Computed values

Within HSE, Mg2Cd4S3Se3 in P3m1, No. 156 ((0001) biaxial strain, ε∥ = +2%, ε⊥ = 0) is found to have a theoretical minimum direct band gap of 2.002 eV.
Within B3PW91, K2GeBr4 in C2/m, No. 12 (biaxially strained by +1% in the (001) plane) is found to have a theoretical minimum direct band gap of 3.764 eV.